First-principles data

ordered AlP0.8As0.2 (#44) by DFT-PBEsol (remark: doubtful) -> CBM effective mass 0.31 m₀
LuZnPO (#166) by DFT-r2SCAN -> CBM effective mass 0.34 m₀
CsAcO2 (P63/mmc) by DFT-PBEsol -> CBM effective mass 0.55 m₀
SrPbSeO6 (#149) by optB86b-vdW -> CBM effective mass 0.40 m₀
Ga2SSe2 (Imm2) by r2SCAN+D4 -> CBM effective mass 0.19 m₀
BaAu2HfSe3S (#1) by DFT-HSE06 -> CBM effective mass 0.58 m₀
PbCd2Se3 (Imm2) by DFT (LDA) -> CBM effective mass 0.34 m₀
MgIn2TiO6 (#146) by DFT-PBEsol -> CBM effective mass 0.38 m₀
Sr3Y2O6 (#139) by r2SCAN+D3(BJ)-ATM -> CBM effective mass 0.41 m₀
Li3TaS3Te (R3m) by DFT (LDA) (remark: doubtful) -> CBM effective mass 1.71 m₀
Ag2YInI6 (R3) by r2SCAN+rVV10+SOC -> CBM effective mass 0.61 m₀
In4C2SSe (#82) by DFT-PBEsol -> CBM effective mass 0.05 m₀